{"formula": "KGaGeSeS3", "sg": "P1", "xc": "HISS", "average electron effective mass [m_e]": 0.46}
{"formula": "SrMg2AsP", "sg": "P3m1", "case": "1 + 1 superlattice", "xc": "GGA-PBEsol", "vt (polycrystal) [km s⁻¹]": 3.430, "θD^el [K]": 392.8}
{"formula": "Ca2HfZrSb2P2", "sg": "P2/m", "xc": "MS-PBEl", "enthalpy of formation [eV per atom]": -0.92}
{"formula": "H2HgF4", "sg": "C2/m", "xc": "rVV10", "lowest q = 0 optical phonon frequency ν_opt (minus sign if imaginary) [1/cm]": 78.51}
{"formula": "Li2Mg2SbAs", "sg": "P4mm", "xc": "HSE", "calculated Eg [eV]": 1.23}
{"formula": "Sr2CuZn", "sg": "R3m", "case": "+3.6% uniaxial strain along [11-20]", "xc": "AM05", "remark": "doubtful", "D(E) averaged from about 0.2 eV below to about 0.2 eV above EF [states/eV per atom]": 0.614, "avg. Fermi velocity vF [10⁵ m/s]": 5.322, "total energy per atom referenced to zero strain [meV atom⁻¹]": -2.553, "stress along the uniaxial loading direction (positive for tension) [GPa]": 0.541}
{"formula": "Ta3WAs4", "sg": "C2", "xc": "PET-OMAD-S (machine-learned potential)", "remark": "without LO-TO splitting", "highest Γ-point phonon frequency [1/cm]": 284}
{"formula": "Cs2Rb2BeAs2", "sg": "R-3m", "xc": "GGA-PBEsol", "remark": "doubtful", "total (electronic + ionic) dielectric constant": 9.0}
{"formula": "L12 TiIr3", "sg": "Pm-3m", "xc": "HSEsol", "remark": "without LO-TO splitting", "highest Γ-point phonon frequency [1/cm]": 214}
{"formula": "strontium titanium oxide", "sg": "P21/m", "xc": "HSE", "calculated direct band gap [eV]": 5.936, "experiment": "SrTiO3 (cubic perovskite, Pm-3m): smallest direct gap 3.75 eV"}
{"formula": "Mg4IrCu", "sg": "I422", "xc": "HSE", "D(E) averaged from about 0.2 eV below to about 0.2 eV above EF [states/eV per atom]": 0.144}
{"formula": "CdMgSSe", "sg": "P-4m2", "xc": "PET-MAD-S 1.6 (machine-learned potential)", "volume per atom [Å^3/atom]": 25.6}